Calculated properties

Compound & Symmetry & Functional & Calculated bandgap energy [eV] \\
\hline
NaNb(AsO4)2 & C2/m, monoclinic & r2SCAN+rVV10 & 2.2 \\
BiHgSe2Br & C2/m & HSE06 hybrid DFT & 1.0 \\